Computed values

At the DFT (r2SCAN) level, Na2LiNbSi4O12 (space group P21) shows a net magnetic moment of 0.00 μB/atom.